PBE+D3(BJ) gives neutral Se_S (site 2 of 3) in trigonal ordered MoS₁.₅Se₀.₅ [P-3m1, No. 164] (36 atoms/cell) an average outward movement of the atoms coordinating the defect site of 0.038 Å and a displacement d_max of the most displaced host atom of 0.043 Å. SevenNet-l3i5 (machine-learned potential) predicts that orthorhombic K₂S₃ (100) [Cmc2₁, No. 36] (film thickness 14.3 Å) has a surface energy per unit area of 0.19 J/m². PBEsol predicts that cubic Hg₃PbS₄ [Pm-3m, No. 221] has a bulk modulus B0 of 74 GPa. r²SCAN gives tetragonal BSbO₄ [I4₁/amd, No. 141] an a-axis length of 6.235 Å, a unit cell dimension c of 5.546 Å, a density of 6.056 g cm⁻³, a nearest-neighbor distance averaged over all atoms of 1.574 Å and a shortest interatomic distance of 1.478 Å. PBEsol gives ilmenite CdSnO3 [R-3] (remark: doubtful) a mean high-frequency relative permittivity of 4.997 and a directionally averaged long-wavelength refractive index of 2.236. MACE-MPA-0 (machine-learned potential) predicts that monoclinic Pb₄SOSeTe [P2/m, No. 10] has a G_VRH of 15.30 GPa, a Young's modulus E in the Hill approximation of 40.16 GPa, a highest Γ-point phonon frequency of the simulation cell of 298.5 cm-1, a Poisson's ratio (Hill) of 0.312, a polycrystalline longitudinal sound velocity of 2.656 km s⁻¹ and an isotropic aggregate VS of 1.388 km s⁻¹. PBE predicts that O_N (next to 3 Ge) in hexagonal ordered Ge₁.₅Si₁.₅N₄ [P-6, No. 174] (x_O = 6.25%) (remark: doubtful) has a M_tot per cell of 0.331 μ_B and a largest on-site spin moment of 0.035 μ_B. PBEsol predicts that orthorhombic Nb₂GeS (010) [Imm2, No. 44] (film thickness 6.9 Å) has a surface energy per unit area of 2.43 J/m². PBEsol gives neutral V_Zr in tetragonal ordered Zr₀.₅Ti₀.₅N [P4/mmm, No. 123] ((001)-oriented, in-plane biaxial strain of +1.5%, supercell size 32 atoms) a N(E) within ~0.4 eV of EF of 0.390 states/eV per atom. r2SCAN+D3(BJ) predicts that rhombohedral AlCu (10-10) [R-3m, No. 166] (film thickness 6.4 Å) (remark: doubtful: it includes the strain energy of another functional's geometry) has a surface energy per unit area of 1.43 J/m². PBE predicts that neutral V_Si in 3C-SiC [F-43m, No. 216] (54 atoms/cell) has a calculated width of the largest electronic gap close to EF of 0.569 eV and a calculated energy gap between occupied and unoccupied states of 0.000 eV. Experimentally, undoped SiC (3C, F-43m) has a band gap of 2.3 eV (indirect). r²SCAN gives antifluorite Be2B [Fm-3m] a N(E) within ~0.4 eV of EF of 0.234 states/eV per atom. PBE predicts that Ga_Si (site 4 of 6) in trigonal Si₆Ge₅Sn [P3m1, No. 156] (x_Ga = 16.7%) has an a-axis length of 4.017 Å, a unit cell dimension c of 20.09 Å, an average nearest-neighbor distance at the 4-coordinate dopant site of 2.480 Å and a ΔV/V (per-atom volumes) of 1.726 %. PBE0@PBE gives rhombohedral ordered AlP₀.₅As₀.₅ (11-20) [R3m, No. 160] (film thickness 7.9 Å) a calculated E_gap of 2.55 eV. r²SCAN gives S substituting for N (site 3 of 4) in alpha-Si3N4 [P31c] (1 in 16) a M_tot per cell of 1 μ_B and a largest on-site spin moment of 0.096 μ_B. PET-MAD-S 1.6 (machine-learned potential) gives neutral Sᵢ in Janus PtSSe (27 atoms per supercell, pure elements as reference) (remark: doubtful: it includes the strain energy of another functional's geometry) a defect formation energy of 3.35 eV. PBEsol gives orthorhombic ordered PtGe₀.₅Si₀.₅ (010) [Pmc2₁, No. 26] (film thickness 12.0 Å) an E_vac − EF of 4.70 eV. PBE0@PBE gives a (110)-cut slab of AlAs (~8 Å thick) a calculated E_gap of 2.39 eV. PBEsol gives trigonal Rb₂PtC₂ (11-20) [P-3m1, No. 164] (film thickness 5.5 Å) an IP of 1.21 eV. PBEsol predicts that neutral V_Na in rhombohedral ordered Na₀.₅Li₀.₅Ta₀.₅Nb₀.₅O₃ [R3, No. 146] (40 atoms/cell) has an average outward movement of the atoms coordinating the defect site of 0.064 Å and a displacement d_max of the most displaced host atom of 0.086 Å. PBE gives monoclinic ordered Cs₁.₅K₀.₅AgBi [Pm, No. 6] a bulk modulus B0 of 12 GPa. r²SCAN predicts that monoclinic ordered Al₀.₂₅Ga₀.₇₅Te₀.₃₇₅Se₀.₃₇₅S₀.₂₅ [Pm, No. 6] has a hole effective mass (harmonic mean over directions) of 0.380 m_0. LDA predicts that tetragonal AlSiGeTaO₈ [I-4m2, No. 119] has a highest Γ-point phonon frequency of the simulation cell of 1054 cm-1. rVV10 gives trigonal CaFCl [P3m1, No. 156] a hole effective mass (harmonic mean over directions) of 2.213 m_0.